Simulation summary

r2SCAN predicts that substitutional Cu_Al at the coincidence boundary between NiAl (110) and bcc Ta (110) (energetically preferred site, coverage of one solute per 0.70 nm², surface cells matched 2:3, misorientation 0°, Ta in-plane strains 0.1% and 0.1%) (remark: an idealized interface, with no sites tried inside the Ta) has a distance between the copper solute and its closest nickel neighbor of 2.46 Å, a distance between the copper solute and its closest tantalum neighbor of 2.68 Å, a distance between the copper solute and its closest aluminum neighbor of 2.81 Å, a Cu solute charge from Bader analysis of -0.30 e and a Cu solute Voronoi volume of 13.0 Å3.